Crystal & Space group & Functional & Bulk modulus K [GPa] \\
\hline
KV$_{3}$O$_{7}$ & C2/m & r2SCAN+U & 71 \\
BaCd(SeO$_{3}$)$_{2}$ & Pnma & r2SCAN & 54 \\
Ti$_{7}$Se & Fm$\bar{3}$m & r2SCAN & 114 \\
GdPt$_{2}$In$_{5}$Sn$_{2}$ & I$\bar{4}$m2 & r2SCAN & 82 \\